First-principles data

When an As dangling bond (backed by one Al, one Ga and one In) with added NH2 near the interface of Al2O3 on As-terminated In0.5Ga0.5As(001) (0.8 Å into the In0.5Ga0.5As from interface 2, the lower As-terminated (001) face of In0.5Ga0.5As against Al2O3) is calculated with HSE06 (remark: one site in one model; the carrier is trapped on other atoms nearby; the site was built around H, so may be tight; a lower structure may be missing; the passivant also bonds to other atoms; not checked against measurements), the binding energy (positive if bound) relative to a free NH₂ radical, charge 0 before and after is 2.89 eV.
We ran r2SCAN on a Ga dangling bond (backed by three N) with added NH2 near the interface of HfO2 on GaN(0001) (0.7 Å into the GaN from interface 1, the Ga face, (0001), of GaN against HfO2) (remark: one site in one model; the site was built around H, so may be tight; a lower structure may be missing; its depth differs with its charge; not checked against measurements) and found that its binding energy (positive if bound) relative to a free NH₂ radical, charge +1 before and after is 1.80 eV.